Simulation summary

| Formula | Symmetry | Theory | Remark | Result |
|---|---|---|---|---|
| HgMg$_{3}$Se$_{4}$ | No. 31 | DFT-HSE06 | - | electronic permittivity 5.05; refractive index 2.25; birefringence 0.030; reflectance below the gap 0.148; electronic polarisability 29.4 Å³ per formula unit |
| B$_{2}$C$_{2}$Sr | No. 140 | DFT-HSE06 | - | electronic permittivity 10.2; refractive index 3.20; birefringence 0.983; reflectance below the gap 0.274; electronic polarisability 10.7 Å³ per formula unit |
| Ga$_{2}$NiS$_{4}$ | No. 164 | r²SCAN+rVV10 and PBEsol+U | - | electronic permittivity 6.84; ionic permittivity 2.41; refractive index 2.61; birefringence 0.223; reflectance below the gap 0.200; electronic polarisability 21.4 Å³ per formula unit |
| F$_{6}$MnTi | No. 225 | r²SCAN+U and HSE06 | has imaginary modes | electronic permittivity 2.23; refractive index 1.49; birefringence 0.000; reflectance below the gap 0.039; electronic polarisability 8.74 Å³ per formula unit; highest polar longitudinal frequency 713 cm-1 |
| Cl$_{9}$Mo$_{2}$Rb$_{3}$ | No. 194 | r²SCAN+U+rVV10 and HSE06 | - | electronic permittivity 3.03; ionic permittivity 2.97; refractive index 1.74; birefringence 0.092; reflectance below the gap 0.073; electronic polarisability 36.8 Å³ per formula unit |
| As$_{2}$H$_{3}$LiO$_{7}$ | No. 12 | DFT-r2SCAN | - | electronic permittivity 2.73; ionic permittivity 3.28; refractive index 1.65; birefringence 0.050; reflectance below the gap 0.060; electronic polarisability 11.6 Å³ per formula unit |
| Er₂Co(SO₄)₂(TeO₃)₂ | P1̄ | r²SCAN+U and HSE06 | - | electronic permittivity 3.19; ionic permittivity 5.43; refractive index 1.79; birefringence 0.100; reflectance below the gap 0.080; electronic polarisability 28.3 Å³ per formula unit |
| beta-FeP4 | C2/c | DFT-HSE06 | - | electronic permittivity 13.3; refractive index 3.64; birefringence 0.111; reflectance below the gap 0.324; electronic polarisability 13.9 Å³ per formula unit |
| CuSScSe | No. 12 | DFT-HSE06 | - | electronic permittivity 7.96; refractive index 2.82; birefringence 0.073; reflectance below the gap 0.227; electronic polarisability 13.1 Å³ per formula unit |
| FeO$_{8}$P$_{2}$SrZn | No. 2 | DFT-HSE06 | - | electronic permittivity 2.91; refractive index 1.71; birefringence 0.043; reflectance below the gap 0.068; electronic polarisability 14.5 Å³ per formula unit |
| BeLiN | No. 14 | DFT-r2SCAN | - | electronic permittivity 4.11; ionic permittivity 4.74; refractive index 2.03; birefringence 0.148; reflectance below the gap 0.115; electronic polarisability 3.07 Å³ per formula unit |
| La$_{3}$Mn$_{2}$O$_{14}$Sb$_{3}$ | No. 166 | DFT-HSE06 | - | electronic permittivity 3.96; refractive index 1.99; birefringence 0.004; reflectance below the gap 0.110; electronic polarisability 34.9 Å³ per formula unit |
| Ni$_{4}$O$_{5}$Zn | No. 71 | r²SCAN+U and HSE06 | - | electronic permittivity 4.94; ionic permittivity 8.41; refractive index 2.22; birefringence 0.012; reflectance below the gap 0.144; electronic polarisability 12.6 Å³ per formula unit |
| Ba2LaGaS5 | P-1 | DFT-HSE06 | - | electronic permittivity 4.79; refractive index 2.19; birefringence 0.068; reflectance below the gap 0.139; electronic polarisability 32.9 Å³ per formula unit |
| CoMgO$_{6}$Te | No. 163 | r²SCAN+U and HSE06 | - | electronic permittivity 4.79; ionic permittivity 6.42; refractive index 2.19; birefringence 0.482; reflectance below the gap 0.139; electronic polarisability 12.6 Å³ per formula unit |
| OSeZn$_{2}$ | No. 122 | DFT-r2SCAN | - | electronic permittivity 6.06; ionic permittivity 5.07; refractive index 2.46; birefringence 0.049; reflectance below the gap 0.178; electronic polarisability 9.84 Å³ per formula unit |